First-principles data

According to DFT-r2SCAN, the tetragonal Ni₄AgAl₅(101) surface (P4/mmm, tetragonal) (11.3 Å thin film) has a mean distance to the nearest neighbour of 2.456 Å, a distance between the film's outermost nuclei of 10.37 Å and a shortest distance between two atoms of 2.353 Å. According to DFT-PBEsol, tetragonal CoSnPb (P4/mbm, tetragonal) has a density of states within about 0.4 eV of the Fermi level of 0.743 states/eV per atom. According to DFT-HSE06, Ag10Zn2AsP (I4/mmm) has a formation energy of 0.1 eV per atom. At the optB88-vdW level, neutral Sn(Cu) (next to 1 Au, 2 Cu and 5 Sn) in monoclinic AuCu₆Sn₅ (Pm, monoclinic) (calculated in a cell of 24 atoms) shows a density of states within about 0.4 eV of the Fermi level of 0.343 states/eV per atom. At the DFT-HSE06 level, a neutral Sn-on-Zn antisite in TiNbZnSn (Pmmm) (32-atom cell, from the pure elements) (remark: doubtful: it includes the strain energy of another functional's geometry) shows a formation energy of 0.6 eV. According to DFT-PBEsol, neutral v(Sc) (site 3 of 3) in monoclinic Mg₂Sc₃GaO₈ (Cm, monoclinic) (28-atom cell, chemical potentials of the pure elements) has a formation energy of 13.7 eV. At the mBEEF level, a neutral Pt-on-Pd antisite in PtPdIn (C2/m) (36-atom cell) shows a density of states within about 0.4 eV of the Fermi level of 0.364 states/eV per atom. At the DFT-PBEsol level, Er(La) in zircon-type lanthanum orthovanadate (1 out of 6) shows a net spin moment of the cell of 3 μB and a largest spin moment on one atom of 2.864 μB. According to DFT-r2SCAN, Si substituting for In (8-fold site) in Sr3Mg2In9 (C2/m) (1 in 18) has a density of states within about 0.4 eV of the Fermi level of 0.369 states/eV per atom. According to PET-OMAD-S (machine-learned potential), the rhombohedral PdRhSe₃(101̄0) surface (R3̄, rhombohedral) (7.3 Å thin film) has a surface energy of 0.8 J/m². At the DFT-PBEsol level, tetragonal MgRuNi₂C (P4/mmm, tetragonal) (remark: doubtful: the average over energy may be far from the value at the Fermi level itself, and can even change the other way) shows a density of states within about 0.4 eV of the Fermi level of 0.486 states/eV per atom. According to DFT-HSE06, Ba2TiOF6 (Cc) has a theoretical widest gap near the Fermi level of 5.790 eV and a theoretical gap between filled and empty levels of 5.790 eV. At the DFT-r2SCAN level, neutral Hᵢ in orthorhombic Cd₃S₂Se (Immm, orthorhombic) (calculated in a cell of 30 atoms) shows a largest shift of a host atom of 0.328 Å. At the DFT-r2SCAN level, Cd(Al) in orthorhombic ScPtGaAl (Cmc2₁, orthorhombic) (1 out of 8) shows a substitution energy of 1.2 eV. According to TM, Ca(Te) in beta-tellurium(VI) oxide (1 out of 8) has a net spin moment of the cell of 4 μB and a largest spin moment on one atom of 0.381 μB. At the DFT-PBEsol level, the orthorhombic Zr₃CoGe₂(001) surface (Pnma, orthorhombic) (10.4 Å thin film) shows a work function of 4.1 eV. At the PET-OMAD-S (machine-learned potential) level, monoclinic Ta₁₁TiAl₃C₉ (Cm, monoclinic) (closely spaced dopants) shows an interaction energy of the pair (negative for attraction) of 0.316 eV. At the DFT-r2SCAN level, V2AlC (R3m) shows a volume of 12 Å³ per atom. According to DFT-r2SCAN, hexagonal CaCdPH (P6₃mc, hexagonal) has a theoretical smallest direct gap of 1.956 eV. According to AM05, Sc(Sr) in orthorhombic Ba₂SrCl₆ (Immm, orthorhombic) (1 out of 4) has a net spin moment of the cell of 1 μB and a largest spin moment on one atom of 0.889 μB. At the r2SCAN+rVV10 level, tetragonal ZrTiSi (P4/nmm, tetragonal) shows a density of states within about 0.2 eV of the Fermi level of 0.823 states/eV per atom. At the DFT-HSE06 level, P substituting for N (next to 4 Sc and 2 Y) in Y2Sc5AlN8 (C2/m) (1 in 16) (remark: doubtful: it includes the strain energy of another functional's geometry) shows a substitution energy of 3.3 eV. At the DFT-PBEsol level, In4AlPAs4 (I-4m2) shows a theoretical smallest direct gap of 0.183 eV. At the WC level, monoclinic CdZn₄S₂Te₃ (Cm, monoclinic) (remark: doubtful) shows a hole mass (harmonic mean over directions) of 0.214 m_e.